Calculated properties

Task: estimate the r²SCAN result for C substituting for Si at the coincidence interface of B20 CoSi(001) with Ti-terminated TiN(111) (solute replacing the most compressed Si atom, one per 1.15 nm², 6:15 surface-cell coincidence, 0° rotation, strain on TiN 1.5% and -2.4%) (remark: not checked against measurements; an idealized interface, with no sites tried inside the TiN; may not be fully relaxed; the host has moments that may be an artifact; the interface was relaxed in a higher electronic state).
Answer: impurity segregation energy with respect to a substitutional lattice site in bulk CoSi (negative if bound) -0.77 eV

Q: What does ωB97M-V//ωB97X-D3(BJ) give for the gas-phase fragmentation pathway [XeF]⁺ → [F]⁺ + Xe (remark: not checked against measurements)?
A: The dissociation energy at 0 K is 7.21 eV.

Q: What does r²SCAN+rVV10//rev-vdW-DF2 give for the reaction cyclo[CH(SiH)CHCHCHCH]* → (Cp)* + SiH* on Si-terminated CoSi2(111) (remark: not checked against measurements)?
A: The reaction energy at infinite separation of the adsorbed species is -0.38 eV.

Task: estimate the r²SCAN on HSE06 geometries result for interstitial Os (Os_i) in diamond cubic silicon [Fd-3m] (charge 0, spin 1, about Td symmetry, nucleus: Si with 4 Si at 2.32 to 2.35 Å, 4.78 Å from the atom with the most spin, mean of 4 alike) (remark: the isotropic part lacks core polarization).
Answer: ²⁹Si a_iso 5.30 MHz and anisotropic ²⁹Si hyperfine constant b (A∥ = a + 2b) 0.41 MHz